r²SCAN predicts that Cl at the coincidence interface of Rh(111) with N-terminated WC-type TaN(0001) (most stable site, one solute atom per 1.00 nm², matched at 16:13 surface cells, rotated by 13.9°, TaN strained by 1.5% and 1.5%) (remark: an idealized interface, with no sites tried inside the TaN) has a d_min(Cl-Rh) at the Cl solute of 2.35 angstrom, a d_min(Cl-N) at the Cl solute of 2.80 angstrom, a net Bader charge of the Cl solute of -0.39 e and a Voronoi atomic volume of segregated Cl of 13.8 Å³.